Within r2SCAN+rVV10, the reaction Si-O + H2 → Si-H + H-O of one molecule with one Si-O bond in methylated silica glass (SiCOH) with three Si atoms for every two methyl groups (simulation cell Si27C18O45H54) (at a typical Si–O–Si linkage of 145°, breaking bond 1.61 Å, target Si bonded to 4 O, leaving O to 2 Si) (remark: barely checked against measurements; the glass is a bond-switching model; probably about 0.2 eV too low, to judge by coupled cluster on molecules) is found to have a transition-state energy (relative to the free gas and the empty glass) of 2.68 eV and an activation barrier (from the molecule's lowest state beside the bond) of 2.77 eV.
Within DFT (r2SCAN), a N antisite on the Si site in beta-Si3N4 (charge -1, C1 symmetry, local vibrational mode: the highest of 2 found about its light atoms, mainly a stretch of N-N) (remark: the defect has a further local mode, which wasn't calculated; may lie within the host's longitudinal optical band) is found to have a harmonic wavenumber of 1133 cm-1.
An O atom (bonded to 2 In, 1 Ga and 1 Zn; 3.73 Å from the defect) at an O vacancy holding two H (charge 0; as two H on metals; the missing O was bonded to 3 In; nearest metals In at 2.0 Å, In at 2.2 Å, In at 2.3 Å, Ga at 3.0 Å and Zn at 3.1 Å) in amorphous InGaZnO_x (In/Ga/Zn molar ratio 4/2/3) was studied in DFT (r2SCAN) (remark: such values missed their lab check; a learned potential made the glass), where its quadrupole coupling C_Q of ¹⁷O equals -2.82 MHz and its field-gradient asymmetry η equals 0.85.
Interstitial Ti in diamond-cubic Ge (N↑ − N↓ equivalent to 2 μB at q = +2 and 3 μB at q = +1) was studied in hybrid DFT (HSE06), where its mass-weighted displacement ΔQ between the charge states (+2/+1) equals 1.47 amu^½ Å and its largest displacement of an atom between the charge states (+2/+1) equals 0.08 Å.
Within rev-vdW-DF2, SiBr2N(CH3)2 adsorbed on Si-terminated hexagonal MoSi2(10-11) (remark: this method missed its lab check) is found to have a formation energy (against CH4(g), NH3(g), SiH4(g), HBr(g) and H2(g)) of -1.63 eV.
P at the fcc Ir Σ5 (210)[001] symmetric tilt GB (solute at the Ir site with the most free volume, 1 atom per 0.83 nm²) was studied in DFT (r2SCAN) (remark: this method missed its lab check), where its segregation energy from a substitutional site in bulk Ir (negative if bound) equals -0.81 eV.
Within r2SCAN+rVV10//rev-vdW-DF2, the dissociation of adsorbed Al(CH3CH(CH2)CH3)3 into adsorbed Al(CH3CH(CH2)CH3)2 and CH3CH(CH2)CH3 on Al/Sc-terminated Al3Sc(111) (remark: this method puts whole depositions too far uphill) is found to have a reaction energy (each species adsorbed separately) of -0.48 eV.
Within DFT-PBEsol, interstitial O in Al3Li (#221) (remark: not checked against measurements) is found to have a formation energy relative to that of O's most stable site (extreme Al-rich limit, where a native defect costs no energy) of 0.00 eV, a formation energy relative to that of O's most stable site (extreme Li-rich limit, where a native defect costs no energy) of 0.00 eV and a formation energy relative to that of O's most stable site (chemical potentials midway between their two extremes) of 0.00 eV.